Computed values

ScSb$_{15}$Br$_{48}$ (111) surface (Cm, no. 8) by r²SCAN+rVV10 → specific surface energy 0.2 J/m2
rock-salt InTe (100) surface by r²SCAN+rVV10 → specific surface energy 0.4 J/m2
Co$_{3}$B (cobalt boride) (Pnma, no. 62), (021) facet by DFT (r2SCAN) → specific surface energy 2.7 J/m2
Ag$_{2}$ZnIn$_{2}$S$_{5}$ (silver zinc indium sulfide) (C2, no. 5), (110) facet by DFT (r2SCAN) → specific surface energy 0.4 J/m2
MoNi$_{15}$Si$_{24}$ (molybdenum nickel silicide) (P3m1, no. 156), (10$\bar{1}$2) facet, NM calculation by DFT (r2SCAN) → specific surface energy 1.6 J/m2
HoGa6 (P4/nbm), (211) surface by DFT (r2SCAN) (remark: perhaps lowered by a distortion) → specific surface energy 0.9 J/m2
MgHg$_{4}$O$_{5}$ (magnesium mercury oxide) (P3m1, no. 156), (01$\bar{1}$1) facet by r²SCAN+rVV10 (remark: perhaps lowered by a distortion) → specific surface energy 0.8 J/m2
Ag$_{4}$Hg$_{3}$Sn$_{2}$Se$_{9}$ (silver mercury tin selenide) (P1, no. 1), (10$\bar{1}$) facet by DFT (r2SCAN) → specific surface energy 0.2 J/m2
HgBiSb (P3m1), (0001) surface by r²SCAN+rVV10 → specific surface energy 0.4 J/m2
InGa$_{2}$AlO$_{6}$ (indium gallium aluminum oxide) (Cm, no. 8), (010) facet by DFT (r2SCAN) → specific surface energy 1.6 J/m2
CaSn$_{2}$O$_{3}$ (calcium tin oxide) (Pcca, no. 54), (010) facet by r²SCAN+rVV10 → specific surface energy 0.1 J/m2
intermetallic Pb$_{3}$Sn (001) surface (P$\bar{4}$m2, no. 115) by r²SCAN+rVV10 → specific surface energy 0.4 J/m2
intermetallic NiRu (001) surface (P4/mmm, no. 123), NM calculation by DFT (r2SCAN) → specific surface energy 2.8 J/m2
Ti$_{3}$PtN (titanium platinum nitride) (R$\bar{3}$c, no. 167), (11$\bar{2}$0) facet by DFT (r2SCAN) → specific surface energy 2.3 J/m2
Ta6Ni16Ge7 (Fm-3m), (111) surface, no spin by DFT (r2SCAN) → specific surface energy 2.1 J/m2
Zn$_{8}$Ge$_{4}$Si$_{4}$BiP$_{15}$ (2$\bar{1}$0) surface (P1, no. 1) by DFT (r2SCAN) → specific surface energy 0.8 J/m2
Pd16B3 (C2/c), (11-1) surface by DFT (r2SCAN) → specific surface energy 1.7 J/m2
PtPb (P63/mmc), (21-30) surface by DFT (r2SCAN) → specific surface energy 0.8 J/m2
intermetallic Hf$_{3}$NbMn$_{8}$ (10$\bar{1}$2) surface (P3m1, no. 156) by DFT (r2SCAN) → specific surface energy 2.4 J/m2
In$_{2}$Te (indium telluride) (P$\bar{3}$m1, no. 164), (02$\bar{2}$1) facet by DFT (r2SCAN) → specific surface energy 0.2 J/m2
Ag$_{2}$InBO$_{4}$ (102) surface (I$\bar{4}$, no. 82) by DFT (r2SCAN) → specific surface energy 0.8 J/m2
Ba$_{6}$Ga$_{2}$O (barium gallium oxide) (P2$_{1}$/c, no. 14), (10$\bar{4}$) facet by DFT (r2SCAN) → specific surface energy 0.4 J/m2
intermetallic Th$_{3}$Ga$_{2}$ (110) surface (P4/mbm, no. 127) by DFT (r2SCAN) → specific surface energy 1.4 J/m2
ZrTiCo4 (F-43m), (210) surface by DFT (r2SCAN) → specific surface energy 2.5 J/m2